* Al2Ga5InP8 (No. 160), on the lattice of InGa5Al2As8: PBEsol computed smallest direct gap 0.598 eV
* Ca5TeSe4 (No. 71), at 0.5 GPa: TASK computed smallest direct gap 3.182 eV